Simulation summary

monoclinic Ni7Cr3 (201) surface (space group No. 12) by r²SCAN → surface energy 2.49 J/m2
YSc15Mo8O48 (space group Fmm2), (010) surface by r²SCAN → surface energy 0.87 J/m2
Fe3Ni6Zn (space group P21/m), (001) surface by r²SCAN → surface energy 2.37 J/m2
trigonal In3Ag2 (01-12) surface (space group No. 164) by r²SCAN → surface energy 0.43 J/m2